Q: What does r2SCAN give for Al₃As₅BGa in Imm2 (remark: doubtful)?
A: The mean electronic relative permittivity is 9.649 and the long-wavelength refractive index (mean over directions) is 3.106.

Q: What does HSE06 give for Ag₂CaTe₂ in P3̄m1?
A: The formation energy is -0.85 eV per atom.

Task: estimate the PBEsol result for CrNY₂ in C2/m.
Answer: density of states within about 0.4 eV of the Fermi level 0.795 states/eV per atom, spin polarisation near the Fermi level -3.50 % and largest spin moment on one atom 3.548 μB

Task: estimate the r2SCAN result for AuBiCsNa in Ama2.
Answer: hole mass (harmonic mean over directions) 0.669 m_e

Task: estimate the PBEsol result for Sn3Pb2Si3 in P3m1.
Answer: elastic constant C44 21.19 GPa, Poisson's ratio (Hill average) 0.278, longitudinal speed of sound in a polycrystal 3.715 km/s, transverse speed of sound in a polycrystal 2.062 km/s and elastic Debye temperature 219.8 K

Task: estimate the PBEsol result for Mg2Y2LuIn in P-3m1.
Answer: volume 25.4 Å³ per atom

Q: What does r2SCAN give for Ru2Ge in Fm-3m?
A: The lowest optical phonon at the zone centre (negative if imaginary) is 159.6 cm⁻¹.

Q: What does r²SCAN+D3(BJ) give for H₄OY₂ in R3̄m?
A: The volume is 9.6 Å³ per atom.

Q: What does PBEsol give for Nb₃Pd₄Ta in I4/mmm?
A: The density of states within about 0.4 eV of the Fermi level is 0.735 states/eV per atom, the highest zone-centre vibration of the computed cell is 241.4 cm⁻¹ and the energy of mixing from NbPd and TaPd in the P4/mmm structure is -2.135 meV/atom.

Q: What does PET-MAD-S 1.6 (machine-learned potential) give for AsGa₂In₃P₄ in Imm2?
A: The elastic Debye temperature is 320.3 K.

Q: What does r2SCAN give for MgZnO2 in R-3m (+1.6% uniaxial strain along [0001], other dimensions held)?
A: The mean distance to the nearest neighbour is 2.121 Å, the shortest distance from Mg to its first shell of neighbours is 2.104 Å and the longest distance from Mg to its first shell of neighbours is 2.120 Å.

Task: estimate the PET-OMat-S (machine-learned potential) result for C₂CdN₄Zn in R3̄m (1:1 superlattice).
Answer: elastic constant C44 16.24 GPa, Poisson's ratio (Hill average) 0.380, longitudinal speed of sound in a polycrystal 5.454 km/s, transverse speed of sound in a polycrystal 2.401 km/s and elastic Debye temperature 348.6 K

Task: estimate the AM05 result for Ag2Pd3Zn in P4/mmm.
Answer: volume 14.9 Å³ per atom

Task: estimate the HSE06+D3(BJ) result for Br₄I₂NbO₂Ta in Cm.
Answer: hole mass (harmonic mean over directions) 1.250 m_e and highest zone-centre vibration of the computed cell 426.2 cm⁻¹

Task: estimate the r2SCAN result for GePd₈Sn in C2/m.
Answer: lattice constant a 8.219 Å, lattice constant b 7.962 Å, lattice constant c 5.480 Å, density 10.40 g/cm³, mean distance to the nearest neighbour 2.513 Å and β of the conventional cell 111.8 °

Q: What does PBEsol on HSE06 bands + SOC give for MgTe in R3̄m (biaxially strained by +0.5% in the (0001) plane)?
A: The electron mobility at 300 K (mean over directions) is 100.3 cm²/(V s), the electron mobility at 300 K (in the strained plane, on average) is 117.7 cm²/(V s), the electron mobility at 300 K (normal to the strained plane) is 65.40 cm²/(V s), the hole mobility at 300 K (mean over directions) is 67.56 cm²/(V s), the hole mobility at 300 K (in the strained plane, on average) is 36.61 cm²/(V s) and the hole mobility at 300 K (normal to the strained plane) is 129.4 cm²/(V s).

Task: estimate the HSE06 result for Na2AgTlBr6 in R3.
Answer: highest zone-centre vibration of the computed cell 152.7 cm⁻¹

Task: estimate the HSE06+D3(BJ) result for AsAuTe in Cm.
Answer: density of states within about 0.2 eV of the Fermi level 0.258 states/eV per atom

Task: estimate the r2SCAN result for InGa2AsP2 in I-4m2.
Answer: formation energy -0.43 eV per atom

Task: estimate the LAK result for V2Ir3Ga in P4/mmm.
Answer: volume 14.1 Å³ per atom

Q: What does SevenNet-0 (machine-learned potential) give for Si7C in Pmm2 (on the lattice of Ge7C) (remark: doubtful: it relaxed to a cell whose proportions differ from the given one's by over 8%)?
A: The lowest optical phonon at the zone centre (negative if imaginary) is 140.0 cm⁻¹.

Q: What does SCAN give for Al₈CoSc₂ in P4/mmm?
A: The formation energy is -0.49 eV per atom.

Task: estimate the LDA result for OsN2 in Pnnm.
Answer: density of states within about 0.2 eV of the Fermi level 0.309 states/eV per atom

Q: What does r2SCAN give for Cs2Li2Cd2Te3Se in C2?
A: The lowest optical phonon at the zone centre (negative if imaginary) is 40.27 cm⁻¹, the mean electronic relative permittivity is 5.103 and the long-wavelength refractive index (mean over directions) is 2.259.

Q: What does RPA@r²SCAN give for Cl₃K₂Na in I4/mmm?
A: The formation energy is -2.18 eV per atom.

Q: What does r2SCAN give for BiO₄Y in I4₁/amd?
A: The density is 6.441 g/cm³, the mean distance to the nearest neighbour is 2.042 Å, the lattice constant a is 7.310 Å, the lattice constant c is 6.984 Å and the mean distance from the Bi site to its 4 nearest neighbours is 1.992 Å.

Q: What does PBEsol give for Cd₂S₃TeZn₂ in R3m (-3% (0001) biaxial strain, out-of-plane dimension fixed) (remark: without LO-TO splitting)?
A: The highest zone-center phonon frequency is 347 cm⁻¹.

Task: estimate the r2SCAN result for HfN₂Ru in Pmma.
Answer: density of states within about 0.2 eV of the Fermi level 0.421 states/eV per atom

Task: estimate the HSE12s result for Nb₂PdSi₂ in Immm (under uniaxial strain of -1.5% in the [100] direction).
Answer: computed band gap 0.00 eV

Task: estimate the Hartree-Fock result for Ni₂O₄Si in Fd3̄m (biaxially strained by +0.8% in the (110) plane).
Answer: lowest optical phonon at the zone centre (negative if imaginary) 156.8 cm⁻¹

Q: What does LMBJ give for GeSe₄Sn in C2 (ε = -3% along [100], all other strain components zero)?
A: The computed smallest direct gap is 2.258 eV.

Q: What does B3PW91 give for GeSi2 in P-3m1 (at 1.5 GPa)?
A: The computed smallest direct gap is 2.444 eV.